Calculated properties

1. SiH3Cl on clean NiAl(110), associative (non-dissociative) adsorption at 1.08 nm⁻²: rev-vdW-DF2 (remark: partly dissociated, with a bond stretched by over 18%; at best metastable, as a reacted form is lower in r2SCAN+rVV10) shortest bond from adsorbate Si to surface Ni 2.29 Å
2. SiH2(NMe2)2 adsorbed on bare NiSi(010), in the setting Pnma, whose b is the shortest axis, coverage 0.89 per nm², intact: r2SCAN+rVV10 (remark: the thin slab distorts; the surface is metastable, as it has a lower form) shortest bond from adsorbate Si to surface Ni 2.22 Å, shortest bond from adsorbate N to surface Si 1.94 Å, shortest bond from adsorbate H to surface Ni 1.60 Å, largest change in Si-N bond length on adsorption 0.188 Å, largest change in Si-H bond length on adsorption 0.184 Å, largest change in C-N bond length on adsorption 0.036 Å